[r2SCAN+rVV10] clean InP (110), reaction Zn (adatom) + In (top layer) → Zn (top layer) + In (adatom) (incorporation of an adatom), periodic surface cell, 1.47 nm²: mean length of the Zn atom's bonds to the host (as an adatom) = 2.54 Å, mean length of the Zn atom's bonds to the host (in the top layer) = 2.32 Å